Simulation summary

## ZrTa₂N(100) surface [P4/nmm], 4.9 Å film
PBEsol results
calculated band gap Eg: 0.0 eV

## Hf₂TlC [P6₃/mmc]
r2SCAN+SOC results
calculated band gap Eg: 0.0 eV

## Sn5Se4 [P21/c], (010) surface, 11.4 Å film
HSE06 results
calculated band gap Eg: 0.4 eV

## MnPdAl₂(110) surface [P4/mmm], 8.0 Å film
PBEsol+DMFT results
calculated band gap Eg: 0.0 eV